| Formula | Symmetry | Functional | Result |
|---|---|---|---|
| BaPbSn2O6 | P4/mmm | DFT (PBE) | conduction-band effective mass 0.21 m_e |
| AsBaPt | No. 198 | DFT (PBEsol) | mean atomic volume 25.3 Å³/atom |